First-principles data

* TaPt3 (space group P4/mmm, no. 123): PBEsol bulk elastic modulus 269 GPa
* Ag3CuNi2Sn2 (space group Amm2, no. 38): r2SCAN cell parameter a 4.479 Å, b 5.859 Å, lattice constant c 9.713 Å, mass density 9.667 g/cc, avg. NN distance r_NN 2.714 Å